DFT results

r2SCAN+rVV10 run on Si0.53Mg0.31Sr0.16O1.53 glass (remark: a learned potential made the glass; this method failed its lab check; its conductivities tend to be low) finished: Allen–Feldman thermal conductivity κAF at 300 K = 0.832 W/(m·K), thermal diffusivity a (T = 300 K) = 0.403 mm²/s
r2SCAN+rVV10 run on amorphous Al48Si24B19Zr9 oxide (remark: a learned potential made the glass; this method failed its lab check; its conductivities tend to be low) finished: Allen–Feldman thermal conductivity κAF at 300 K = 0.939 W/(m·K), thermal diffusivity a (T = 300 K) = 0.449 mm²/s